| Crystal | Space group | System | Theory | DOS within ~0.2 eV of EF [states/eV per atom] |
|---|---|---|---|---|
| (11-20) MgLaPdAg surface | R3m | thickness t = 9.3 Å | r²SCAN+rVV10 | 0.603 |
| (10-10) La6ZnBi2 surface | P-62m | thickness t = 22.4 Å | HSE06 | 1.165 |